Simulation summary

With r²SCAN, we obtain for the (110) surface of TiRh5Ga4 in P4/mmm (6.2 Å film) an E_surf of 1.61 J/m².

Calculations on Cu8Ge(100) in I4/mmm (film thickness 3.8 Å) with PET-OMat-S (machine-learned potential) yield an E_surf of 1.64 J/m².

Calculations on TaMnFeSn(110) in F-43m (film thickness 8.6 Å) with GGA-PBEsol (remark: doubtful) yield an E_surf of 2.18 J/m².

Calculations on WTi2VC4(11-20) in R3m (film thickness 7.5 Å) with r2SCAN+SOC (remark: doubtful: it includes the strain energy of another functional's geometry) yield an E_surf of 3.25 J/m².